formula & system & theory & remark & result \\
\hline
amorphous Al2O3 with 7.2 OH per nm² & reaction MoCl5 → MoCl4* + Cl* at a full inhibitor layer of FC6H4NH2 (bound by FC6H4NH2 + OH* → C6H5NF* + H2O; 3.6 per nm²), less one molecule per cell,, 1.11 nm² cell & rev-vdW-DF2//r²SCAN+rVV10 & not checked against measurements; an unconfirmed saddle; one patch of a glass that a learned potential made; the slab has a lower form & transition-state energy (relative to the separated reactants) -0.06 eV; activation barrier (from the adsorbed state) 0.76 eV; shift of the transition-state energy by the inhibitor (inhibited less uninhibited surface, each at its best site) 1.35 eV \\
bare (110) face of tungsten & MoF6 adsorbed on a full inhibitor layer of (dimethylamino)trimethylsilane (bound by SiMe3(NMe2) → SiC5H14N* + ½ H2; 2.0 per nm²), 1.48 nm² cell, gas at 10 Pa & transition-state theory on r²SCAN+rVV10 & not checked against measurements; with estimated vibrations & log10 of the equilibrium fractional coverage by the intact molecule, ignoring reactions (400 °C) 0.0 \\
Si0.5Ge0.5(100) with OH on each dimer's Si and H on its Ge, on alternate sides of the row & reaction MoOCl4 → MoOCl3* + Cl* (opening one of the surface's Si-Ge bonds), 1.22 nm² cell, gas at 10 Pa & transition-state theory on r²SCAN+rVV10 & this method missed its lab check on sticking probabilities; a lower path may exist; an electron probably moves on adsorption; one random arrangement of the alloy; the product can fall back, so it assumes a further step that takes 1 s; the saddle covers only part of the step; the saddle may be that of another motion; with estimated vibrations & log10 of the net rate per site in s⁻¹, ignoring competing reactions (150 °C) -3.5; log10 of the net rate per site in s⁻¹, ignoring competing reactions (250 °C) -2.9; log10 of the net rate per site in s⁻¹, ignoring competing reactions (350 °C) -2.6; log10 of the net rate per site in s⁻¹, ignoring competing reactions (450 °C) -3.2 \\
amorphous SiO2 with 4.1×10¹⁴ OH/cm² & TiBr4 adsorbed on a full inhibitor layer of (dimethylamino)trimethylsilane (bound by SiMe3(NMe2) + H* → SiC3H9* + C2H7N; 2.8 per nm²), 1.45 nm² cell & r²SCAN+rVV10 & one patch of a glass that a learned potential made; the slab has a lower form & shortest distance from the molecule's Br to an inhibitor's H 2.79 Å; height of the precursor's Ti above the undisturbed layer's top heavy atom 1.3 Å; net Bader charge of the adsorbed molecule 0.02 e \\
bare Rh(111) & full inhibitor layer of (dimethylamino)trimethylsilane (bound by SiMe3(NMe2) → SiC5H14N* + ½ H2), 0.99 nm² cell, 2.0 molecules per nm² & rev-vdW-DF2//r²SCAN+rVV10 & r2SCAN+rVV10 missed its lab check on layers' densities and losses; its electronic state is in doubt & mean reaction energy per molecule -0.60 eV \\
bare Cu(111) & hydridodimethylaluminium adsorbed on a full inhibitor layer of butanethiol (bound by BuSH → C4H9S* + ½ H2; 6.1 per nm²), less one molecule per cell,, 1.48 nm² cell & transition-state theory on rev-vdW-DF2//r²SCAN+rVV10 & not checked against measurements; with estimated vibrations & Arrhenius activation energy of molecular desorption (250 °C) 1.22 eV; log10 of the rate constant of molecular desorption in s⁻¹ (150 °C) 1.7; log10 of the rate constant of molecular desorption in s⁻¹ (250 °C) 4.5; log10 of the rate constant of molecular desorption in s⁻¹ (350 °C) 6.4 \\
product state of O-H* + Mo(cht)(CO)3 → O-Mo(CO)3(cht·H)* on amorphous TiO2 with 4.1 OH per nm² & reaction Mo(CO)3(cht·H)* + H2 → Mo(CO)2(cht·H)(H2)* + CO, 1.46 nm² cell, gas at 10 Pa & transition-state theory on ωB97M-V//r²SCAN+rVV10 & not checked against measurements; one patch of a glass that a learned potential made & Arrhenius activation energy of desorption of the gaseous product (250 °C) 0.25 eV; log10 of the rate constant of desorption of the gaseous product in s⁻¹ (250 °C) 13.0 \\
bare (0001) face of ruthenium & reaction [C6H6N]* + HfCp2Me2 → Me* + [C6H6N]Hf(C5H5)2Me* (HfCp2Me2 = bis(cyclopentadienyl)dimethylhafnium) at a full inhibitor layer of aniline (bound by aniline → C6H6N* + ½ H2; 1.9 per nm²), less one molecule per cell,, 1.57 nm² cell, gas at 10 Pa & transition-state theory on rev-vdW-DF2//r²SCAN+rVV10 & not checked against measurements; from a constrained structure, not a true saddle; with estimated vibrations & log10 of the rate constant of the reaction from the adsorbed state in s⁻¹ (250 °C) 5.7 \\
amorphous HfO2 with 6.7×10¹⁴ OH/cm² & tris(cyclopentadienyl)lanthanum adsorbed on a full inhibitor layer of (dimethylamino)trimethylsilane (bound by SiMe3(NMe2) + H* → SiC3H9* + C2H7N; 2.5 per nm²), 1.19 nm² cell & transition-state theory on HSE06-D3(BJ)//r²SCAN+rVV10 & not checked against measurements; one patch of a glass that a learned potential made; with estimated vibrations & Arrhenius activation energy of molecular desorption (250 °C) 1.12 eV; log10 of the rate constant of molecular desorption in s⁻¹ (150 °C) 4.2; log10 of the rate constant of molecular desorption in s⁻¹ (250 °C) 6.7; log10 of the rate constant of molecular desorption in s⁻¹ (350 °C) 8.5 \\
bare TiN(100) & reaction [C6H5N]H* + Mn(iPr-amd)2 → [C6H5N]Mn(iPr-amd)* + HiPr-amd (Mn(iPr-amd)2 = bis(N,N'-diisopropylacetamidinato)manganese) at a full inhibitor layer of aniline (bound by aniline → C6H6N* + ½ H2; 4.5 per nm²), less one molecule per cell,, 1.78 nm² cell, gas at 10 Pa & transition-state theory on r²SCAN+rVV10 & not checked against measurements; a higher saddle may lie on the way; an unconfirmed saddle; the separated products may be too high; with estimated vibrations & log10 of the net rate per site in s⁻¹, ignoring competing reactions (150 °C) -27.6; log10 of the net rate per site in s⁻¹, ignoring competing reactions (250 °C) -23.3; log10 of the net rate per site in s⁻¹, ignoring competing reactions (350 °C) -20.3 \\
clean CoSi2(111) surface with Si-Co-Si trilayer termination & reaction HfCl4 → HfCl3* + Cl* at a full inhibitor layer of (dimethylamino)trimethylsilane (bound by SiMe3(NMe2) → SiC5H14N* + H*; 2.7 per nm²), less one molecule per cell,, 1.10 nm² cell & optB88-vdW//r²SCAN+rVV10 & not checked against measurements & reaction energy (from the separated reactants to the adsorbed products) -0.86 eV \\
bare (0001) face of cobalt & MoCl5 adsorbed on a full inhibitor layer of butanal (bound by butanal → C4H7O* + ½ H2; 6.1 per nm²), less one molecule per cell,, 1.47 nm² cell, gas at 10 Pa & transition-state theory on r²SCAN+rVV10 & not checked against measurements; it binds more strongly between the inhibitors; the adsorbed precursor is ionized, so this holds only at about one per cell; the inhibitors move aside, over an unknown barrier; the reference layer relaxed to a lower form; with estimated vibrations & log10 of the equilibrium fractional coverage by the intact molecule, ignoring reactions (400 °C) -3.8 \\